| Crystal | Space group | Case | Functional | Remark | Result |
|---|---|---|---|---|---|
| Ru2 W1 | No. 164 | - | PBE | - | elastic constant C13 150.3 GPa; elastic constant C33 504.1 GPa; elastic constant C44 57.43 GPa; Poisson's ratio (Hill average) 0.370; longitudinal speed of sound in a polycrystal 5.268 km/s; transverse speed of sound in a polycrystal 2.394 km/s |
| Fe8 Hf3 W1 | No. 156 | - | PET-OMat-S (machine-learned potential) | - | lowest optical phonon at the zone centre (negative if imaginary) 59.85 cm⁻¹ |
| In2AlPAs2 | Imm2 | +4.5% shear strain between [010] and [001] | GW (G0W0 from PBE) | - | calculated smallest direct gap 1.142 eV |
| Pb2CGe | P-4m2 | - | LDA | without LO-TO splitting | highest zone-center phonon frequency 450 cm⁻¹ |
| Hg1 Se2 Te4 Zn5 | No. 156 | - | r²SCAN | doubtful: it includes the strain energy of another functional's geometry | formation energy -0.56 eV per atom |
| Cd1 Mg2 Se8 Sn5 | No. 6 | - | LDA | - | volume 26.2 Å³ per atom |
| Ti3Ta2Nb2N7 | R3m | - | PET-OMAD-S (machine-learned potential) | - | elastic constant C44 188.0 GPa; Poisson's ratio (Hill average) 0.299; longitudinal speed of sound in a polycrystal 7.012 km/s; transverse speed of sound in a polycrystal 3.755 km/s; elastic Debye temperature 579.7 K |
| Bi1 Cr4 Li1 O8 | No. 44 | - | SevenNet-0 (machine-learned potential) | doubtful | volume 11.9 Å³ per atom |